{"compound": "TaSi7C8", "space_group": "Cm", "system": "neutral Si_C (site 2 of 8), 32-atom cell, from the pure elements", "method": "MS0", "remark": "doubtful: it includes the strain energy of another functional's geometry", "defect formation energy [eV]": 4.0}
{"compound": "Ti3Ta3C4Si2", "space_group": "P-3m1", "system": "neutral V_C (site 2 of 2), 48-atom cell, from the pure elements", "method": "HSE06", "remark": "doubtful: it includes the strain energy of another functional's geometry", "defect formation energy [eV]": 2.3}
{"compound": "YHBrI", "system": "neutral H vacancy in a sheet, 36-atom cell, from the pure elements", "method": "PBEsol", "defect formation energy [eV]": 1.1}
{"compound": "BaSr15", "space_group": "P4/mmm", "system": "neutral Sr vacancy (site 3 of 7), 32-atom cell, Sr-rich", "method": "PBEsol", "defect formation energy [eV]": 1.1}